Simulation summary

According to r²SCAN+rVV10, the etch step (*O)3SiF + CF2(g) → (*O)2SiF-CF2-*O (CF2 inserting into the Si-O back bond) on a-SiO2 surface with OH coverage of 4.1 nm⁻² (before the step the site Si has bonds of 1.58 (to F) and 1.60, 1.61 and 1.63 Å (to O), of which the 1.60 Å one breaks, 1.45 nm² slab cell) (remark: one patch of a glass that a learned potential made; one site of one small amorphous model; the reference surface relaxed to a lower form; the surface is metastable, as it has a lower form) has an energy of the highest occupied state of the initial slab, referenced to vacuum of -8.31 eV, a vacuum-referenced lowest unoccupied eigenvalue of the slab prior to the step of -2.08 eV and an outward dipole moment of the cell at the TS relative to the unreacted surface of 0.30 e Å.
According to r²SCAN+rVV10, the reaction N-WF3(NH2)2* + NH3 → N-WF2(NH2)3* + HF (co-reactant's ligand exchange; following N-H* + WF6 → N-WF5* + HF and then N-WF5* + NH3 → N-WF4(NH2)* + HF and then N-WF4(NH2)* + NH3 → N-WF3(NH2)2* + HF; the grafted W is bonded to one N of the surface; one surface proton has also moved) on (0001)-oriented beta-Si3N4 with surface concentrations of 6.0 NH2/nm2 and 6.0 NH/nm2 (simulation cell of area 1.50 nm²) has an energy of the slab's highest occupied state with respect to vacuum prior to reaction of -5.63 eV, a lowest unoccupied eigenvalue of the slab prior to the step (E_vac = 0) of -2.33 eV, a highest occupied level of the slab relative to the vacuum level after the reaction and removal of any gaseous product of -5.70 eV and a vacuum-referenced LUMO level of the slab after the step and desorption of any gaseous product of -2.29 eV.